Sc4Cu2Ga5 [P2/m]
functional: r²SCAN
average volume per atom: 17.5 A^3/atom

TaOI$_{2}$Br [C2/m]
functional: r²SCAN+rVV10
b-axis hole effective mass: 0.36 m0
effective hole mass along a direction tilted 5° from the normal to the a–b plane: 7.4 m0
hole effective mass at 5 degrees from the crystallographic a direction: 33 m0